A-type lanthanum oxide, germanium–oxygen complex (Ge(La)–Oᵢ), charge -1, C1 but nearly Cs symmetry by HSE06 at r²SCAN's lattice (remark: the structure may be metastable in r2SCAN; the structure changed as it relaxed) -> O–Ge bond length at the defect 1.734 Å